According to rev-vdW-DF2, the surface reaction CH₃CH(CH₃)NCHCNC(CH₂)CH₃* → CH₃CH(CH₂)NCHCNC(CH₂)CH₃* + H* on the Ni-terminated δ-Ni₂Si(100) surface (axes b < a < c) (remark: not checked against measurements) has a reaction energy with each species adsorbed separately of 0.44 eV.